Simulation summary

GGA-PBE predicts that NbTaSb2O10 (Pm, #6) has a heat of formation of -1.98 eV/atom.
GGA-PBE predicts that Sc2In2GaN5 (R3m) (remark: doubtful: it includes the strain energy of another functional's geometry) has a heat of formation of -0.60 eV/atom.
PBE+U gives V3FeLi2O8 (Cmc21, #36) a heat of formation of -2.35 eV/atom.
GGA-PBE gives Ag6MgCl8 (Fm-3m, #225) (remark: doubtful: it includes the strain energy of another functional's geometry) a heat of formation of -0.71 eV/atom.
AM05 predicts that Sn7Si5 (Cm) has a heat of formation of 0.13 eV/atom.
r²SCAN gives MgO (Pm-3n, #223) a heat of formation of -2.77 eV/atom. Measurements on MgO (Fm-3m) find a formation enthalpy of -602 kJ/mol (298 K).
MACE-MPA-0 (machine-learned potential) gives YRh2Ge2 (I4/mmm) a heat of formation of -0.90 eV/atom.
GGA-PBEsol predicts that CdLiN (P21/c, #14) has a heat of formation of 0.01 eV/atom.
rev-vdW-DF2 gives HgPNI2 (Amm2) a heat of formation of 0.03 eV/atom.
LAK gives HfGeSi2O8 (I-4m2, #119) (remark: doubtful: it includes the strain energy of another functional's geometry) a heat of formation of -2.77 eV/atom.
GGA-PBE predicts that VTiNb2Si4 (Pmm2, #25) (remark: doubtful: it includes the strain energy of another functional's geometry) has a heat of formation of -0.34 eV/atom.
PBE+U predicts that Ta2V2Ni2O9 (P-3c1, #165) has a heat of formation of -2.48 eV/atom.
MACE-MPA-0+D3(BJ) (machine-learned potential) gives Sn7Si (P3m1, #156) a heat of formation of 0.05 eV/atom.
MACE-MPA-0 (machine-learned potential) gives CuCoTi2 (P4/mmm, #123) a heat of formation of -0.21 eV/atom.
PBE+D3(BJ) gives Sn3Ge8C (Pm, #6) (remark: doubtful: it includes the strain energy of another functional's geometry) a heat of formation of 0.25 eV/atom.
GGA-PBEsol gives MgPbSSe (P-6m2, #187) (remark: doubtful: it includes the strain energy of another functional's geometry) a heat of formation of -0.67 eV/atom.